Pt2MgB [P6222] by r2SCAN meta-GGA -> mean Bader charge on magnesium atoms 1.68 e, mean Bader charge on platinum atoms -1.06 e, mean Bader charge on boron atoms 0.45 e
La2YNi2B2N3 [I4/mmm] by r2SCAN meta-GGA -> mean Bader charge on lanthanum atoms 1.70 e, mean Bader charge on yttrium atoms 1.95 e, mean Bader charge on nickel atoms -0.14 e, mean Bader charge on boron atoms 0.48 e, mean Bader charge on nitrogen atoms -2.01 e
Zn2NiSc [F-43m] by r2SCAN meta-GGA -> mean Bader charge on scandium atoms 1.48 e, mean Bader charge on nickel atoms -0.86 e, mean Bader charge on zinc atoms -0.31 e
SrBa2B18 [P4/mmm] by r2SCAN meta-GGA -> mean Bader charge on barium atoms 1.43 e, mean Bader charge on strontium atoms 1.55 e, mean Bader charge on boron atoms -0.25 e